First-principles data

When Cs2WOBr5 (I4mm) is calculated with AM05, the computed E_g is 0.00 eV.
When Pd on the Zr site in ZrS (P4/nmm) (1 in 16) is calculated with HSE (remark: doubtful: the cells may differ in a second way, such as a distortion that only some of them made, so their differences needn't come from the stated change), the electronic DOS in a window of about ±0.4 eV centered on the Fermi energy is 0.385 states/eV per atom.
When Al on the Ga site (3-fold site) in Ba4SrInGa5 (P-6m2) (1 in 20) is calculated with r²SCAN, the substitution energy is 0.41 eV.
When TlGaSe2 (I4/mcm) is calculated with evGW0@r²SCAN, the computed E_g is 1.14 eV. In the lab, TlGaSe2 (C2/c) shows a band gap of 1.93 eV (indirect).
We ran vdW-DF on Bi on the Sn site in orthorhombic SrSnO3 (Pnma) (1 in 8) and found that its total spin moment m_s of the cell is 0.926 μ_B and its highest spin magnetic moment among all atomic sites is 0.148 μ_B.
We ran HSE06+D3(BJ) on P substituting for S (site 5 of 6) in WVS3Te (P3m1) (1 in 18) (remark: doubtful: the run may have ended in a false, metastable or unconverged electronic or spin state) and found that its total spin moment m_s of the cell is 3.041 μ_B.
We ran GGA-PBEsol on Co2Ga3 (P-3m1) and found that its electronic DOS in a window of about ±0.4 eV centered on the Fermi energy is 0.764 states/eV per atom.
When In5GaAs2Sb4 (Cm) is calculated with GGA-PBEsol, the computed ε(lowest unoccupied) − ε(highest occupied) is 0.000 eV.
When neutral antisite Rh on the Pd sublattice in RhPdZnGa (P4mm) (32-atom cell) is calculated with vdW-DF2, the electronic DOS in a window of about ±0.4 eV centered on the Fermi energy is 0.326 states/eV per atom.
When CoRu3Ni4Si4 (Pm) is calculated with r²SCAN, the V/N is 11.6 A^3/atom.
We ran r²SCAN on Ag on the Ni site in Ir4Ni (R-3m) (1 in 7) and found that its electronic DOS in a window of about ±0.4 eV centered on the Fermi energy is 1.052 states/eV per atom.
We ran GGA-PBEsol on Zn2Sn2PAs3 (P1) and found that its lattice parameter along the a axis is 5.786 Å, its b is 5.800 Å, its lattice constant c is 7.101 Å, its ρ is 5.319 g/cm3, its average nearest-neighbour interatomic distance is 2.438 Å and its mean interatomic distance between phosphorus and its 4 nearest neighbouring atoms is 2.448 Å.
When Se on the S site (site 3 of 5) in Sn4PtS10 (P-3m1) (1 in 30) is calculated with r²SCAN+D3(BJ), the substitution energy is 0.30 eV.
When Sr on the Hf site in Hf2S (P6_3/mmc) (1 in 16) is calculated with LDA, the electronic DOS in a window of about ±0.4 eV centered on the Fermi energy is 0.449 states/eV per atom.
When the MnFe2Co (110) surface (Pmm2) (7.9 Å film) is calculated with GGA-PBEsol, the magnetic moment is 2.06 μB per atom.
We ran HISS on the Sc3Zn4Si2 (10-10) surface (P-62m) (5.6 Å film) and found that its computed E_g is 0.00 eV.
When a two-dimensional crystal of ordered Hf0.2Zr0.8Se2 (C2/m) (2 layers) is calculated with r²SCAN+D3(BJ)-ATM, the hole effective mass (harmonic mean over directions) is 0.206 m₀.
We ran PET-MAD-S 1.6 (machine-learned potential) on TlAsSe3 (P2_1) and found that its softest optical mode frequency at q = 0 (negative if unstable) is 21.00 cm-1.
When Sc4P3Te (P63/mmc) is calculated with r²SCAN+SOC, the formation energy from the elements is -1.68 eV per atom.
When the SrCoNi2 (11-20) surface (R-3m) (4.0 Å film) is calculated with mBEEF, the electronic DOS in a window of about ±0.2 eV centered on the Fermi energy is 0.468 states/eV per atom, the near-E_F spin polarization is -33.98 % and the highest spin magnetic moment among all atomic sites is 1.992 μ_B.
We ran GGA-PBEsol on Cd4ZnSTe4 (R3m) and found that its incompressibility is 45 GPa.
We ran r²SCAN+rVV10 on Ti2VC (P63/mmc) and found that its computed E_g is 0.00 eV.
When Se on the O site in infinite-layer BaCuO2 (1 in 16) is calculated with BEEF-vdW, the electronic DOS in a window of about ±0.4 eV centered on the Fermi energy is 0.297 states/eV per atom.
We ran HSE12 on the 211 MAX phase Hf2AlC (11-20) surface (8.1 Å film) (remark: doubtful: it includes the strain energy of another functional's geometry) and found that its E_surf is 2.56 J/m².